DFT results

Formula	Symmetry	Case	Method	Average outward relaxation of the first-neighbor shell around the defect [Å]	Maximum host-atom displacement Δr_max [Å]
trigonal CdZn3S3Se	P3m1, trigonal	neutral point defect V_Zn (site 5 of 6), 48-atom host supercell	DFT (r2SCAN)	0.045	0.133